First-principles data

With LDA on rescaled PBEsol geometries, we obtain for the (335) surface of TiN [Fm-3m] (unreconstructed, vicinal to Ti-ended (111), second lowest-energy edge termination in PBEsol at midway chemical potentials, whose least coordinated atom is Ti with 3 neighbours, with 0.33 more N atoms per period than the crystal and its terraces would have) (remark: not checked against measurements) an electron work function of 4.28 eV. In the lab, TiN (Fm-3m) shows a work function of 4.5 eV (approximate value).
Calculations on Al(111) with a top layer of composition Al0.75Pd0.25 with RPBE (remark: the added element's arrangement is assumed) yield an electron work function of 3.97 eV.